Calculated properties

1. rock-salt MgS (Fm-3m), (100) surface: r²SCAN+rVV10 ionization potential (IP) 5.73 eV
2. LaRhZn (Pnma): r²SCAN average volume per atom 20.6 A^3/atom
3. AlOF (Pnma), interstitial H: the study of a defect (r²SCAN, against HSE06's band edges) defect formation energy for a midgap Fermi level, minimized over the allowed atomic chemical potentials 1.78 eV
4. Sc2Se5O13 (P-1): r²SCAN+rVV10 crystal density 4.36 g/cm^3, energy relative to competing phases -15 meV/atom, cohesive energy Ec 4.57 eV/atom
5. (010) ordered GeTe0.25Se0.75 surface (Pmn2_1): r²SCAN+rVV10 E_surf 0.35 J m⁻²
6. delta-CaTeO3: r²SCAN+rVV10 crystal density 4.26 g/cm^3, energy relative to competing phases 48 meV/atom, cohesive energy Ec 4.79 eV/atom
7. monoclinic Y2O3: r²SCAN for the defects, against the other code's G0W0 band edges p-type doping limit above the G0W0 VBM 1.46 eV
8. Bi3SbTe6 (R3m): r²SCAN+rVV10 magnetic moment 0.00 μB/atom
9. Nb8O12F (P-1), non-spin-polarized: r²SCAN average volume per atom 11.2 A^3/atom
10. (100) MgZn2S3 surface (Cmc2_1): r²SCAN E_surf 0.49 J m⁻²
11. Bi2SeS2 (Pnma): HSE theoretical minimum direct energy gap 1.95 eV, theoretical band gap including spin-orbit coupling 1.36 eV, crystal density 6.65 g/cm^3, energy relative to competing phases 6 meV/atom
12. (110) Ta3Si surface (P4_2/n): r²SCAN workfunction 3.75 eV
13. Hf2Al3 (Fdd2): r²SCAN formation energy from the elements -0.48 eV/atom
14. (110) La2IrCu3 surface (Fmmm): r²SCAN workfunction 3.20 eV
15. TlSbSeS (P-1): r²SCAN+rVV10 magnetic moment 0.00 μB/atom
16. CaNi2O4 (Cmcm): r²SCAN theoretical VBM–CBM gap 0.00 eV
17. (10-1) La4Sb3S surface (P2/c): r²SCAN E_surf 0.53 J m⁻²
18. CePt2Si2 (P4/nmm): r²SCAN formation energy from the elements -1.18 eV/atom
19. LuCoC2 (Amm2): r²SCAN crystal density 9.50 g/cm^3, energy relative to competing phases -51 meV/atom, cohesive energy Ec 6.44 eV/atom, DOS(EF) 0.38 per eV per atom
20. Mo2TcSe3 (P2_1/m): r²SCAN crystal density 6.00 g/cm^3, energy relative to competing phases 10 meV/atom, cohesive energy Ec 4.76 eV/atom, DOS(EF) 0.06 per eV per atom
21. (001) VPt2Be surface (P4/mmm), slab: large: RPBE oxygen adsorption energy calculated with the RPBE functional -1.26 eV
22. ordered Ge0.5Si0.5S2 (I222): HSE theoretical minimum direct energy gap 4.03 eV, theoretical band gap including spin-orbit coupling 3.76 eV, crystal density 1.94 g/cm^3, energy relative to competing phases 15 meV/atom
23. PrCd2Sn (P4/mmm): r²SCAN+rVV10 (remark: 4f moments left out) magnetic moment 0.00 μB/atom
24. Pd3S (Cmcm): r²SCAN+rVV10 compression modulus 135 GPa